AMSET without the carriers' screening of phonons (r2SCAN's bands fitted to HSE06's, with spin-orbit coupling) run on ordered Mg0.2Zn0.8Se (P3m1) finished: Fröhlich scattering fraction for electrons in the impurity-free crystal at 900 K = 96 %, ratio of the maximum n-type power factor along the best axis to the worst-axis power factor at the same carrier concentration (AMSET, 900 K) = 3.0, (S²σ)_max along the best-performing axis (n-type, T = 900 K, AMSET) = 4.9 μW/(cm K²), electrical conductivity at an electron concentration of 10¹⁹ cm⁻³ and 900 K (AMSET) = 83 S/cm, electron mobility at n = 10¹⁹ cm⁻³ and 900 K (AMSET) = 52 cm2/V·s